Simulation summary

double perovskite TiNiLa₂O₆ was studied in PBE, where its density equals 6.45 g/cc, its signed distance to the hull of all other phases (positive above) equals 53 meV per atom and its cohesive energy per atom equals 6.56 eV/atom. Within r2SCAN, tetragonal Tl₂OsFeSc₄ in P4/mmm is found to have a density of 8.80 g/cc, a signed distance to the hull of all other phases (positive above) of 57 meV per atom, a cohesive energy per atom of 4.47 eV/atom and a D(E_F) of 0.50 per eV per atom.